DFT results

* tetragonal ScMo$_3$ (P4/nmm), partner: Ru(0001), face: (0 0 1): a learned potential, on a structure that it relaxed and DFT didn't adhesion work with the ruthenium (0001) surface predicted by a machine-learned interatomic potential on its own optimized geometry, without DFT optimization 3.57 J m⁻²